DFT results

Co (space group P6₃/mmc), under equibiaxial tensile strain in the (101̄0) plane, relaxed along the normal by PBEsol (remark: past the first instability in PBEsol) → mean in-plane true stress (at 8% biaxial strain) 23.4 GPa, mean in-plane true stress (at 10% biaxial strain) 24.8 GPa, mean in-plane true stress (at 11.4% biaxial strain) 25.2 GPa, mean in-plane true stress (at 12% biaxial strain) 25.2 GPa, mean in-plane true stress (at 13% biaxial strain) 24.7 GPa, mean in-plane true stress (at 14% biaxial strain) 25.7 GPa